Computed values

formula; symmetry; case; method; mean-field Curie temperature from linear-response theory [K]
CsMnO₂; I4̄2d, No. 122; transition: Curie; r2SCAN linear response, mean field; 617
LiMnNiSi; F-43m; transition: Curie; r2SCAN linear response, mean field; 1664
Fe₃Ge; Pm3̄m, No. 221; transition: Curie; PBE linear response, mean field; 1183
Mn₂BiSb; P3̄m1, No. 164; transition: Curie; PBE linear response, mean field; 778
Fe₃Ir₃Ga₂; P4̄m2, No. 115; transition: Curie; PBE linear response, mean field; 1347
Ba2CrRuO6; P63mc; transition: Curie; r2SCAN linear response, mean field; 996
CaCu5-type ThCo₅; -; transition: Curie; PBE linear response, mean field; 1197
V3O5(OH); Cm; transition: Curie; PBE linear response, mean field; 1006